First-principles data

crystal	space group	case	functional	remark	result
BaPbHf2O6	Amm2	In substituting for Pb, 1 in 4	GGA-PBEsol	-	net spin moment of the cell 1 μB; largest spin moment on one atom 0.251 μB
FeAl	Pm-3m	Mo substituting for Al, 1 in 16	GGA-PBEsol	doubtful	net spin moment of the cell 8.493 μB
L12 Ni3In	-	Ru replacing In (Ru(In)), substitution level 1/8	GGA-PBEsol	doubtful	net spin moment of the cell 0.592 μB
Rb2KTlBr4	P2/m	Te substituting for Br (next to 2 K, 3 Rb and 1 Tl), 1 in 16	GGA-PBEsol	-	net spin moment of the cell 1 μB; largest spin moment on one atom 0.377 μB
Ba2SrB2O6	R-3m	Y substituting for Sr, 1 in 4	r²SCAN	doubtful	net spin moment of the cell 0.411 μB; largest spin moment on one atom 0.016 μB
Ti4SnBiN2	P-6m2, no. 187	Fe replacing Bi (Fe(Bi)), substitution level 1/4	GGA-PBEsol	doubtful	net spin moment of the cell 1.73 μB
In3Se4	R-3m, no. 166	Re replacing In (Re(In)) (3-fold site), substitution level 1/12	LDA	doubtful: the smearing may have much effect on the result	net spin moment of the cell 0.004 μB; largest spin moment on one atom 0.002 μB
KGdS2	R-3m, no. 166	neutral vacant Gd site (Va(Gd)), 28-atom supercell	MS0	-	net spin moment of the cell 39 μB; largest spin moment on one atom 6.844 μB
Sc6TeO12	R-3, no. 148	Pb replacing Sc (Pb(Sc)), substitution level 1/12	r²SCAN+rVV10	doubtful: the cell isn't fully relaxed	net spin moment of the cell 1 μB; largest spin moment on one atom 0.202 μB
CaSnO3	R-3	Mo substituting for Ca, 1 in 8	GGA-PBEsol	doubtful: the moment doesn't fit the electron count, so bands are partly filled on this k-mesh	net spin moment of the cell 2.963 μB; largest spin moment on one atom 1.827 μB
Cd2GeSe4	I-4	P substituting for Se, 1 in 20	GGA-PBEsol	-	net spin moment of the cell 1 μB; largest spin moment on one atom 0.326 μB
In3Al3PAs5	R3, no. 146	neutral vacant In site (Va(In)), 24-atom supercell	N12	doubtful: the moment doesn't fit the electron count, so bands are partly filled on this k-mesh	net spin moment of the cell 0.900 μB; largest spin moment on one atom 0.244 μB
BaSrSi	F-43m, no. 216	neutral vacant Sr site (Va(Sr)), 24-atom supercell	LDA	doubtful	net spin moment of the cell 0.406 μB; largest spin moment on one atom 0.054 μB
cinnabar-type HgSe	-	Re replacing Hg (Re(Hg)), substitution level 1/12	TASK	-	net spin moment of the cell 1 μB; largest spin moment on one atom 1.171 μB
Sc3PdAg3O8	C2/m, no. 12	neutral vacant Sc site (Va(Sc)) (site 2 of 2), 30-atom supercell	GGA-PBEsol	doubtful: the cell isn't fully relaxed	net spin moment of the cell 1.411 μB; largest spin moment on one atom 0.471 μB
HP-clinoenstatite MgSiO3	-	B replacing Si (B(Si)), substitution level 1/8	LDA	-	net spin moment of the cell 1.001 μB; largest spin moment on one atom 0.541 μB
CaMn2NAs	Cmcm, no. 63	neutral As-on-N antisite defect (As(N)), 30-atom supercell	GGA-PBEsol	-	net spin moment of the cell 0.001 μB; largest spin moment on one atom 1.780 μB
KClF2	R-3m, no. 166	Se replacing Cl (Se(Cl)), substitution level 1/8	r²SCAN	-	net spin moment of the cell 1 μB; largest spin moment on one atom 0.358 μB
AlN	F-43m, no. 216	Co replacing Al (Co(Al)), x_Co = 12.5%	BEEF-vdW	-	net spin moment of the cell 3.99 μB; largest spin moment on one atom 2.648 μB
GeSe2	I-42d, no. 122	Mg replacing Ge (Mg(Ge)), substitution level 1/16	r²SCAN	-	net spin moment of the cell 2 μB; largest spin moment on one atom 0.167 μB
HfZrTiS6	-	Cl replacing S (Cl(S)) (next to 2 Hf and 1 Zr) in a sheet, x_Cl = 8.33%	LDA	doubtful	net spin moment of the cell 0.245 μB; largest spin moment on one atom 0.088 μB
Sr2AuBiO6	C2/m, no. 12	neutral vacant Au site (Va(Au)), 50-atom supercell	GGA-PBEsol	-	net spin moment of the cell 2.991 μB; largest spin moment on one atom 0.478 μB
brownmillerite-type Ca2Al2O5	-	Gd replacing Ca (Gd(Ca)), substitution level 1/8	r²SCAN	-	net spin moment of the cell 8 μB; largest spin moment on one atom 6.843 μB
CsLiHgSe2	I-4m2, no. 119	Co replacing Li (Co(Li)), substitution level 1/5	SOGGA	-	net spin moment of the cell 2.073 μB; largest spin moment on one atom 1.838 μB
MnNi14Sn	P4/mmm, no. 123	neutral vacant Ni site (Va(Ni)) (site 5 of 5), 32-atom supercell	HSE06	doubtful: the cells may be in different spin or electronic states, so their differences needn't come from the stated change	net spin moment of the cell 27.27 μB; largest spin moment on one atom 3.984 μB
3R beta-CuCNS	R3m	Sn substituting for Cu, 1 in 8	r²SCAN+rVV10	-	net spin moment of the cell 1 μB
ScAlO3 perovskite	Pnma	Li substituting for Sc, 1 in 8	r²SCAN	doubtful: the moment doesn't fit the electron count, so bands are partly filled on this k-mesh	net spin moment of the cell 1.868 μB; largest spin moment on one atom 0.415 μB
alpha-CaF2	-	O replacing F (O(F)), x_O = 6.25%	r²SCAN+D4	-	net spin moment of the cell 1 μB; largest spin moment on one atom 0.881 μB
MgCd3Hg3S7	P1, no. 1	Cu replacing Cd (Cu(Cd)) (site 1 of 3), substitution level 1/6	HSEsol	doubtful	net spin moment of the cell 0.500 μB; largest spin moment on one atom 0.108 μB
Ca2SiS4	Ama2	neutral Si-on-S antisite (5-fold site), 28-atom cell	r²SCAN	-	net spin moment of the cell 2 μB; largest spin moment on one atom 0.451 μB
BaCuCoF6	C2, no. 5	neutral interstitial Cu (Cu(i)), 27-atom supercell	GGA-PBEsol	-	net spin moment of the cell 11 μB; largest spin moment on one atom 2.681 μB
U2PdS4	Fdd2, no. 43	neutral S-on-Pd antisite defect (S(Pd)), 28-atom supercell	GGA-PBEsol	-	net spin moment of the cell 16 μB; largest spin moment on one atom 1.802 μB